We ran rev-vdW-DF2 on the reaction AlH(CH3)2* → Al(CH3)2* + H* on Al-terminated θ-CuAl2(001) precovered with 2.2 hfac per nm² (1.83 nm² cell, hfac: hexafluoroacetylacetonate) (remark: the layer has a lower arrangement that the search missed; counts from the reactant's rearranged layer; the search may have missed a lower arrangement of the layer) and found that its transition-state Al–H bond length for the bond being broken is 2.79 angstrom, its rigid-slab imaginary frequency at the first-order saddle point, given as a positive number is 584 cm-1, its total net Bader charge of the adsorbed species in the TS geometry is -0.73 e and its zero-point energy correction to the forward activation energy is -0.08 eV.

When the reaction AlH3(N(CH3)3)* → AlH2(N(CH3)3)* + H* on Al-terminated RuAl(100) precovered with 1.9 chd per nm² (1.61 nm² cell, chd: 1,3-cyclohexadiene) is calculated with rev-vdW-DF2, the transition-state Al–H bond length for the bond being broken is 3.78 angstrom, the rigid-slab imaginary frequency at the first-order saddle point, given as a positive number is 161 cm-1, the total net Bader charge of the adsorbed species in the TS geometry is -0.59 e and the zero-point energy correction to the forward activation energy is -0.09 eV.